crystal	space group	functional	result
beta-PbO2	P42/mnm	r2SCAN meta-GGA	ρ × λ (worst axis) 349 ×10⁻¹⁶ Ω m²
V6Ru5Pt	Cmmm	r2SCAN meta-GGA	ρ × λ (worst axis) 12.3 ×10⁻¹⁶ Ω m²; spin polarisation of the current 21 %